Computed values

When MoF₅ on Mo(110) with 10.7 preadsorbed CO per nm² (1.12 nm² cell) is calculated with rev-vdW-DF2 (remark: this method missed its lab check on clean surfaces), the adsorption energy (negative if bound) is -1.37 eV.

When H2 adsorbed on Ru(10-15) precovered with 2.4 acac per nm² (1.69 nm² cell, acac: acetylacetonate) is calculated with r2SCAN+rVV10//rev-vdW-DF2 (remark: the same calculation in rev-vdW-DF2 missed its lab check on clean surfaces; it may split as it lands), the adsorption energy (negative if bound) is -0.73 eV.

When atomic I adsorbed on Ni/Si-terminated NiSi(111) precovered with 1.7 CH₂CHCH₂ per nm² (1.16 nm² cell) is calculated with RPBE//rev-vdW-DF2 (remark: the same calculation in rev-vdW-DF2 missed its lab check on clean surfaces), the adsorption energy (negative if bound) is -2.38 eV and the change in adsorption energy from the clean surface (positive if weaker) is -0.05 eV.

When N₂H₄ on the hfac-covered Ir(111) surface (1.9 hfac nm⁻²) (1.61 nm² cell, hfac: hexafluoroacetylacetonate) is calculated with r2SCAN+rVV10//rev-vdW-DF2 (remark: the same calculation in rev-vdW-DF2 missed its lab check on clean surfaces), the adsorption energy (negative if bound) is -2.79 eV.